According to HSE06, an Ir dopant on a Co site (IrCo) in orthorhombic Sc-Co-Al compound Sc3CoAl5 (Amm2) (1 out of 4) has a near-Fermi-level density of states (DOS, window half-width ≈ 0.4 eV) of 0.358 states/eV per atom.

According to vdW-DF-cx+U, orthorhombic Cu3La4S4O4 (Fmm2) has a near-Fermi-level density of states (DOS, window half-width ≈ 0.4 eV) of 0.387 states/eV per atom.

According to mBEEF, a neutral La vacancy (site 4 of 5) in La12Y3In (P4/mmm) (32-atom cell) has a near-Fermi-level density of states (DOS, window half-width ≈ 0.4 eV) of 1.441 states/eV per atom.

At the LDA level, tetragonal Hf2O (hafnium oxide) (P42/mnm) shows a near-Fermi-level density of states (DOS, window half-width ≈ 0.4 eV) of 0.483 states/eV per atom.